DFT results

α-cristobalite SiO$_2$(101) slab bearing 4.9 single silanols (≡Si-OH) per square nanometer of surface, band of the Si-O stretch of O bonded to Ir and Si (one mode per cell) at the reacting site after the step O-H* + Ir(MeCp)(chd) → O-Ir(chd)* + MeCpH (chd = 1,3-cyclohexadiene), A$_{cell}$ = 1.6 nm²
functional: PBEsol
remark: such values missed their lab check in r2SCAN+rVV10; the product may have lower forms
harmonic frequency ω: 934 1/cm